First-principles data

an intermediate of the gas-phase ligand exchange WHCl5 + BH3 → WH2Cl4 + BH2Cl, singlet, with both the old and the new bonds
functional: ωB97X-D3(BJ)
W–Cl distance (bond broken in the reaction): 2.46 angstrom
W-Cl Mayer bond order (bond broken by the reaction): 0.54
B–H distance (bond broken in the reaction): 1.40 angstrom
B-H Mayer bond order (bond broken by the reaction): 0.34
W-H bond distance (bond that forms during the reaction): 1.80 angstrom
Mayer bond order (MBO) of the W–H bond created during the reaction: 0.49

antipolar orthorhombic (Pbca) HfO2 with Sc on 6.25% of the cation sites and compensating vacancies on 1.56% of the O sites, clamped to the polar phase's (111) plane at +3% biaxial strain, in its own lowest orientation, one quasi-random Hf30Sc2O63 cell
functional: PBEsol
remark: not checked against measurements
pseudocubic lattice parameter, shortest axis: 5.072 angstrom
intermediate pseudocubic lattice constant: 5.104 angstrom
maximum pseudocubic lattice parameter: 5.287 angstrom

lone Mn ad-atom on Ag(100)
functional: transition-state theory on RPBE with r2SCAN+rVV10's prefactor
remark: the same calculation in r2SCAN+rVV10 missed its lab check on barriers
single-path hopping rate in the most favorable direction at 25 °C: 51000 s⁻¹
single-path hopping rate in the most favorable direction at 100 °C: 1.9e+06 s⁻¹
single-path hopping rate in the most favorable direction at 250 °C: 1.2e+08 s⁻¹
single-path hopping rate in the most favorable direction at 400 °C: 1.1e+09 s⁻¹

dissociation of adsorbed Al(CH3)2Cl into Al(CH3)2* and Cl* on Al-terminated Al3Ta(110) bearing 8.6 CH3O per nm², supercell area of 1.4 nm²
functional: RPBE//rev-vdW-DF2
remark: the layer has a lower arrangement that the search missed; the saddle has no imaginary mode on a rigid slab; the surface itself rearranges; the layer rearranges into a higher form than its reference, and a lower one may exist; it binds differently on the clean surface; the clean surface's value is doubtful
transition-state energy relative to that on the clean surface, both referenced to the gas phase: 4.14 eV

baddeleyite (ZrO2), Tc-for-Zr substitution, spin magnetic moments of 1 and 0 μB in charge states -4 and -5, respectively
functional: HSE06
remark: one charge is never the lowest (negative U); such values missed their lab check
Franck–Condon relaxation energy in charge state -4 after a vertical transition from charge state -5: 0.82 eV
Huang–Rhys factor S for relaxation in charge state -4 from the geometry of charge state -5: 20
ħω_eff, charge state q = -4, along the -4/-5 configuration coordinate: 33 meV
Franck–Condon relaxation energy in charge state -5 after a vertical transition from charge state -4: 0.76 eV
Huang–Rhys factor S for relaxation in charge state -5 from the geometry of charge state -4: 18
ħω_eff, charge state q = -5, along the -4/-5 configuration coordinate: 33 meV

ZrSi2 (space group #63), Al_i migration, c < a < b setting
functional: r2SCAN
Bader charge of Al in the lowest-energy configuration: 2.00 e
local magnetic moment on Al in the most stable configuration: 0 μ_B
defect relaxation volume in the ground state: 18.7 Å3
shortest Al–Si interatomic distance in the most stable configuration: 2.35 angstrom
shortest Al–Zr interatomic distance in the most stable configuration: 2.89 angstrom

otherwise clean GaP(110) surface, reaction C2H5* → H* + C2H4(g) (β-hydride elimination; the group's β H atom goes to a surface P atom that is bonded to its site) at two bonded surface atoms (Ga-C2H5 and bare P), 1.25 nm² supercell
functional: RPBE//r2SCAN+rVV10
remark: not checked against measurements
activation energy E_a: 1.22 eV
backward barrier from the adsorbed products: 0.52 eV
effective energy barrier including the desorption step (largest climb from any state to any later state): 1.22 eV

zinc-blende GaAs (space group F-43m), Sn on Ga's site next to a vacancy of Ga, charge -1, spin 1/2, about C1 symmetry, nucleus: As with 3 Ga at 2.42 to 2.45 Å, 3.65 Å from the atom with the most spin
functional: DD-PBE0 on HSE06 geometries
remark: probably depends on the cell's size; sensitive to the k-mesh
C_Q(⁷⁵As): -44.9 MHz
spin density integrated over the atom's Voronoi cell: 0.058 electrons

surface-fluorinated bixbyite Y2O3(111) (F coverage: 3.1 atoms/nm²), reaction YI* + F* + SiI4(g) → YI2* + SiFI3(g) at a top Y atom (originally bonded to 3 O and 3 F), 1.94 nm² supercell
functional: ωB97M-V//r2SCAN+rVV10
remark: not checked against measurements; a state may be metastable
energy change on ligand uptake: -0.34 eV

substrate-free Hf0.5Zr0.5O2 film 6 cation layers thick, cut parallel to the (001) plane of the antipolar Pbca crystal, top and bottom each with 2 replacement(s) of one O by 2 F per 53 Å² cell, alternating atomic layers of Hf and Zr, (hkl) in the 10.0 × 5.2 × 5.1 Å setting
functional: r2SCAN on r2SCAN+rVV10 geometries
remark: not checked against measurements
surface energy γ (mean of both faces, relative to the crystal and free HF and H2O at 0 K): -0.05 J/m^2
E_form referenced to monoclinic P21/c bulk and free molecular HF and H2O at 0 K: 28.8 meV per cation
energy of the parent bulk crystal relative to the bulk monoclinic (P21/c) phase: 41.3 meV per cation
abs(E_vac(top face) − E_vac(bottom face)): 0.01 eV

HfO2 (space group #137), Se-for-O substitution
functional: HSE06
remark: this charge state isn't settled
d_min(Se–Hf), q = -2: 2.51 angstrom
displacement of Se from the lattice site in charge state -2: 0.36 angstrom
d_min(Se–Hf), q = -3: 2.52 angstrom
displacement of Se from the lattice site in charge state -3: 0.35 angstrom

TiCpCl3 adsorbed on Al-terminated γ-TiAl(110) precovered with 17.5 Al per nm², supercell area of 1.37 nm²
functional: optB88-vdW//rev-vdW-DF2
remark: the same calculation in rev-vdW-DF2 missed its lab check on clean surfaces; an adsorbed state may be short-lived
E_ads (negative if bound): -1.33 eV

SiO2(101) (α-cristobalite, single SiOH: 4.9 nm⁻²), N atom (in C6H17N3Zr; bonded to 2 C and Zr; N-C 1.44 to 1.45 Å, N-Zr 2.04 Å; one of 2 alike) of the adsorbed product of the step O-Zr(NMe2)3* + H → O-Zr(NMe2)2(NMeCH2)* + H2 (earlier: Zr(NMe2)4 binds at O-H and loses NMe2 as HNMe2), θ = 0.61 nm⁻²
functional: HSE06 ΔSCF on r2SCAN+rVV10 geometries
remark: its lab check passed, but had no case like this; the product may have lower forms
N 1s BE (vs. E_vac of the adsorbate-free surface, one-point calibration to experiment): 403.12 eV

uncovered (111) face of iridium, C atom (bonded to O and Co, and to Ir of the surface; one of 4 alike) of intact adsorbed dicobalt hexacarbonyl tert-butylacetylene, θ = 0.63 nm⁻²
functional: r2SCAN ΔSCF on r2SCAN+rVV10 geometries
remark: not checked against measurements; partly dissociated, with a bond stretched by over 18%; at best metastable, as a reacted form is lower
core-level C 1s binding-energy shift (relative to C bonded to O and Co in gaseous CCTBA, a mean over 6 such atoms, after adding the adsorbate-free surface's work function): -2.04 eV
initial-state part of the C 1s shift (relative to C bonded to O and Co in gaseous CCTBA, a mean over 6 such atoms, after adding the adsorbate-free surface's work function): 0.60 eV
final-state (screening) part of the C 1s shift (relative to C bonded to O and Co in gaseous CCTBA, a mean over 6 such atoms, after adding the adsorbate-free surface's work function): -2.64 eV

amorphous In-Ga-Zn-O (In:Ga:Zn = 1:2:1), O atom (bonded to 1 In, 1 Ga and 1 Zn; 3.26 Å from the defect) at an O vacancy with one H 3.9 Å away (charge -1; as H on metal; the missing O was bonded to 1 In and 2 Ga; the metals nearest to the vacant site are In at 1.4 Å, Ga at 1.7 Å, Zn at 2.2 Å, Ga at 2.8 Å and Zn at 3.6 Å)
functional: LAK on r2SCAN geometries
remark: such values missed their lab check; a learned potential made the glass; metals trap two of the electrons, and in HSE06 such forms are almost never as stable as charge +1
¹⁷O C_Q: -3.28 MHz

amorphous In-Zn oxide (In:Zn = 1:3), Zn atom (bonded to 4 O; 3.60 Å from the defect) at interstitial H (charge -1; as H on metal; nearest metals Zn at 1.6 Å, Zn at 1.7 Å, Zn at 2.7 Å, In at 2.9 Å and Zn at 3.2 Å)
functional: r2SCAN
remark: not checked against measurements; a learned potential made the glass; usually not the lowest form at this charge; includes a lasting rearrangement of the glass; without the cell's charged background, about 0.2 eV higher per unit of positive charge; with the core hole its sign may differ
initial-state Zn 1s core-level shift (CLS) from the mean Zn binding energy in the defect-free film: -0.51 eV
initial-state chemical shift of the Zn 1s XPS binding energy from the same atom's defect-free value: -0.57 eV

Ru substituting for Sc at the coincidence interface of Al3Sc(111) with Ta-terminated WC-type TaN(0001), one solute atom per 0.87 nm², matched at 1:4 surface cells, rotated by 0°, TaN strained by -1.6% and -1.6%
functional: r2SCAN
remark: not checked against measurements; an idealized interface, with no sites tried inside the TaN; the host has moments that may be an artifact; the conductor would break within itself first
ΔE_seg (substitutional site in bulk Al3Sc → TaN fracture surface, < 0 if bound): 0.73 eV

hydroxylated α-Al2O3(1-102) slab bearing 4.1 terminal and 4.1 bridged OH per square nanometer of surface, gain peak (mostly the bend of OH bonded to three Al; the highest in wavenumber of 3 such) in the infrared difference spectrum (after less before, reacting groups only, field normal to the surface, 20 cm-1 line width) of the step O-H* + HfCl4 → O-HfCl3* + HCl, 1.2 nm² surface cell
functional: r2SCAN+rVV10
remark: such values missed their lab check in r2SCAN+rVV10; the product may have lower forms
harmonic normal-mode frequency: 1235 cm-1

subsurface interstitial O under the ferromagnetic Ni(100) surface, 1.8 O nm⁻², minimum-energy site for 2.15 Å ≤ depth ≤ 4.3 Å
functional: rev-vdW-DF2
lowest of the three vibrational frequencies of O (host atoms fixed): 390 cm-1
middle of three vibrational eigenfrequencies with only the O atom free to move: 474 cm-1
highest of three vibrational eigenfrequencies with only the O atom free to move: 477 cm-1

H-Si(110) surface with each top Si atom singly terminated, etch step (*Si)(*SiH)2SiBr + Br2(g) → (*Si)(*SiH)SiBr2 + *SiHBr (Br2 breaking the Si-Si chain bond), cell area 1.25 nm²
functional: rev-vdW-DF2//r2SCAN+rVV10
remark: not checked against measurements
pre-reaction adsorption energy (negative = favorable): -0.38 eV
net energy change from non-interacting reactants to product at the preferred site among those tested: -0.59 eV

bare WC(0001), ending in W, ordered monolayer of the amine C10H6F17N (R-NH2 → RNH2*, R = 1H,1H,2H,2H-perfluorodecyl)
functional: optB88-vdW on rev-vdW-DF2 geometries
remark: this kind of calculation missed its lab check
most stable coverage by energy per molecule (among 2.28, 2.73 and 3.42): 3.42 molecules/nm²

diamond-cubic Ge, substitutional Te impurity, neutral defects at 1e20 cm⁻³
functional: PBEsol (partly with r2SCAN force constants) + T-matrix and Boltzmann transport
remark: the same calculation in r2SCAN missed its lab check; from a small supercell, whose images affect the defect strongly; the host's gap nearly or wholly closes in this functional; the force constants are rough
mean defect scattering rate of 0.5 THz phonons: 0.075 ns⁻¹
mean defect scattering rate of 1 THz phonons: 1.3 ns⁻¹
mean defect scattering rate of 1.5 THz phonons: 18 ns⁻¹
mean defect scattering rate of 2 THz phonons: 53 ns⁻¹
mean defect scattering rate of 3 THz phonons: 36 ns⁻¹
mean defect scattering rate of 4 THz phonons: 36 ns⁻¹

Zr on 1L 1T-HfS2 (one adsorbed atom)
functional: r2SCAN+rVV10
remark: may depend on the cell and k-mesh
nearest-neighbor S distance at the saddle point of the minimum-barrier hop: 2.39 angstrom
height above the topmost atom of the clean surface at the saddle point of the lowest-barrier hop: 1.01 angstrom
Bader charge at the saddle point of the lowest-barrier hop: 1.41 e
abs(m_s) of the adatom from Hirshfeld partitioning, saddle point of the lowest-barrier hop: 0.34 μ_B

amorphous In-Ga oxide (In:Ga = 1:1), Ga atom (bonded to 4 O; 3.73 Å from the defect) at an O vacancy holding one H (charge -1; as H on metal; the missing O was bonded to 1 In and 2 Ga; nearest metals Ga at 1.6 Å, Ga at 1.6 Å, In at 2.3 Å, In at 3.4 Å and Ga at 3.6 Å)
functional: r2SCAN
remark: not checked against measurements; a learned potential made the glass; metals trap two of the electrons, and in HSE06 such forms are almost never as stable as charge +1; without the cell's charged background, about 0.2 eV higher per unit of positive charge; with the core hole its sign may differ
initial-state Ga 1s core-level shift (CLS) from the mean Ga binding energy in the defect-free film: -0.02 eV
initial-state chemical shift of the Ga 1s XPS binding energy from the same atom's defect-free value: -0.19 eV